First-principles data

According to PBEsol, Ru substituting for Fe (next to 5 Co and 3 Fe) in Fe5Co3 [R-3m] (1 in 20) has a ΔE_sub of 0.9 eV.
According to AM05, AgO8Pd4(110) surface [C2/m, No. 12] (t_film = 15.6 Å) has an electronic DOS in a window of about ±0.2 eV centered on the Fermi energy of 0.490 states/eV per atom.
According to DD-r2SCANH, As substituting for O in rutile SnO2 [P42/mnm] (6.25% As) (remark: doubtful) has a computed largest Eg near the Fermi energy of 2.041 eV. Experiment gives undoped SnO2 (P42/mnm) a band gap of 3.5 eV (approximate).
According to rSCAN, a neutral Ni antisite on the Cu site (Ni_Cu) in Cu3Mg2Ni [R-3m, No. 166] (24-site supercell, all Δμ = 0 relative to the elemental phases) (remark: doubtful: it includes the strain energy of another functional's geometry) has a defect formation energy of 0.0 eV.